Formula	Symmetry	Theory	Magnetic moment per atom [Bohr magnetons per atom]
CsRhF6	R-3	r2SCAN	0.00
V6GaSb	Amm2	r2SCAN	0.12
CoN2Ti4	Cmcm, #63	r2SCAN	0.00
Cr3F19Sr5	P1, #1	r2SCAN+U	0.00